Computed values

Crystal, Space group, Case, experiment, Theory, Remark, Result
AuTa3, "P4/mmm, No. 123", "(110) face, t_film = 9.5 Å", -, DFT-PBEsol, -, surface energy γ 2.33 J/m²
GaHf2C, "R3m, No. 160", "neutral hafnium-site vacancy (site 2 of 2), 28-atom simulation cell", -, DFT (LDA), -, electronic DOS in a window of about ±0.4 eV centered on the Fermi energy 0.450 states/eV per atom
Al10Cu2Pt3, "C2/m, No. 12", "neutral aluminum interstitial, 45-atom supercell, referenced to the pure elements", -, PET-OMAD-S (machine-learned potential), -, defect formation energy 0.04 eV
La4Sc, I4/mmm, "(110) surface, 7.7 Å film", -, r²SCAN+SOC, -, calculated Eg 0.00 eV
palmierite-type V2Sr3O8, -, "substitutional aluminum on the vanadium site, 1/8 substitution", -, DFT-PBEsol, -, total spin moment ms of the cell 2 μ_B; maximum site-projected spin moment 0.468 μ_B
Sn2Ge4SeTe5, P1, "neutral Te vacancy (site 3 of 5), 24-atom cell", -, hybrid DFT (HSE06), -, calculated largest spacing between adjacent energy levels near the Fermi level 0.230 eV; calculated E_LUMO − E_HOMO 0.000 eV
Pt4MgCa2Ge3, "C222, No. 21", "neutral platinum-site vacancy (site 2 of 3), 30-atom simulation cell", -, hybrid DFT (HSE06), -, electronic DOS in a window of about ±0.4 eV centered on the Fermi energy 0.369 states/eV per atom
ordered MoS1.5Te0.5, "Pmc21, No. 26", "neutral sulfur-site vacancy (site 3 of 3), 24-atom supercell, referenced to the pure elements", -, r²SCAN+rVV10, -, defect formation energy 3.36 eV
CrYO3, "Pnma, No. 62", -, -, DFT-PBEsol, not the ground state, V/N 10.8 Å³/atom
Ta2CuO6, "Immm, No. 71", "substitutional tin on the tantalum site, 1/8 substitution", undoped Ta2CuO6 (phase not stated): band gap 2.4 eV (approximate), HISS, doubtful, calculated largest spacing between adjacent energy levels near the Fermi level 2.436 eV
Cu3Au, "P63/mmc, No. 194", "neutral gold-site vacancy, in the gold-rich limit, using a cell of 24 atoms", -, DFT (r2SCAN), doubtful, defect formation energy 1.56 eV
Al5Ag4Ca2, "Fmmm, No. 69", "substitutional zinc on the aluminum site (site 3 of 3), 1/15 substitution", -, SG4, doubtful: it includes the strain energy of another functional's geometry, substitution energy E_sub -0.01 eV
Ti2CoGe2, "P4/mbm, No. 127", -, -, vdW-DF-cx, -, electronic DOS in a window of about ±0.2 eV centered on the Fermi energy 0.599 states/eV per atom
NiBa3Sb2O9, "P-3m1, No. 164", -, -, SOGGA11, -, maximum site-projected spin moment 1.602 μ_B
Zr2Mg3, "R-3m, No. 166", "(10-11) face, t_film = 11.0 Å", -, HSE12s, -, electronic DOS in a window of about ±0.2 eV centered on the Fermi energy 0.693 states/eV per atom
RuNb4, "R-3m, No. 166", -, -, DFT-PBEsol, -, V/N 16.5 Å³/atom
Rh9La3P2, "P-3m1, No. 164", "substitutional arsenic on the phosphorus site, 1/4 substitution", -, optB88-vdW, -, electronic DOS in a window of about ±0.4 eV centered on the Fermi energy 0.631 states/eV per atom
layered LiRhO2, R-3m, "neutral Rh-on-Li antisite, 28-atom cell", -, DFT-PBEsol, -, calculated largest spacing between adjacent energy levels near the Fermi level 0.357 eV; calculated E_LUMO − E_HOMO 0.357 eV
ScPdCuSn, F-43m, "Si substituting for Sn, 1 in 8", -, DFT-PBEsol, -, substitution energy E_sub 0.05 eV
Sn2PdMg2, "I41/amd, No. 141", "(001) face, t_film = 19.6 Å", -, HISS, -, work function φ 4.14 eV
Zn3Cd2S3Se2, "R3m, No. 160", "(11-20) face, t_film = 8.0 Å", -, DFT (LDA), -, calculated Eg 1.68 eV
ordered Zr2Ge0.5Si0.5, "P4/mcc, No. 124", "(101) face, t_film = 4.1 Å", -, hybrid DFT (HSE06), -, electronic DOS in a window of about ±0.2 eV centered on the Fermi energy 0.672 states/eV per atom
BiPd6Ti, "P4/mmm, No. 123", "neutral titanium-on-bismuth antisite defect, 32-atom simulation cell", -, v2-sregTM, -, electronic DOS in a window of about ±0.4 eV centered on the Fermi energy 0.471 states/eV per atom
Pt2SnHfSe8, "P2/m, No. 10", "substitutional gallium on the platinum site (site 2 of 2), 1/4 substitution", -, rev-vdW-DF2, -, substitution energy E_sub -0.17 eV
Co12IrRu3Nb8, "R-3m, No. 166", -, -, DFT (r2SCAN), -, V/N 13.2 Å³/atom
AlGa2In3GeSb5, "Fmm2, No. 42", long dopant–dopant distance, -, DFT (r2SCAN), -, lattice constant a 8.795 Å; b-axis length 8.810 Å; c-axis length 38.26 Å; shortest Ge···Ge pair distance d_min 6.863 Å
Ni5Ge, "C2/m, No. 12", "(100) face, t_film = 3.7 Å", -, hybrid DFT (HSE06), "doubtful: the run may have ended in a false, metastable or unconverged electronic or spin state", electronic DOS in a window of about ±0.2 eV centered on the Fermi energy 0.221 states/eV per atom; spin polarization near EF 38.51 %; maximum site-projected spin moment 0.858 μ_B
Ga2Cu2NiPdZr2, "P-4m2, No. 115", "neutral copper-site vacancy (8-fold site), 32-atom simulation cell", -, DFT-PBEsol, -, electronic DOS in a window of about ±0.4 eV centered on the Fermi energy 0.466 states/eV per atom
GaCo2Ir2Mn2Si, "P-4m2, No. 115", "substitutional indium on the gallium site, 1/4 substitution", -, r²SCAN+rVV10, -, electronic DOS in a window of about ±0.4 eV centered on the Fermi energy 0.382 states/eV per atom; spin polarization near EF 54.93 %; total spin moment ms of the cell 36.57 μ_B; maximum site-projected spin moment 3.560 μ_B
Cd4AtCl7, P1, -, -, DFT (r2SCAN), -, V/N 33.6 Å³/atom
Zn2HgS3, "Pmm2, No. 25", "neutral zinc-site vacancy (site 1 of 3), 48-atom supercell, referenced to the pure elements", -, DFT-PBEsol, -, defect formation energy 3.46 eV
HfSTe, "P2/m, No. 10", "sheet, N = 2 layers", -, rVV10, -, energy of cleavage 0.41 J/m²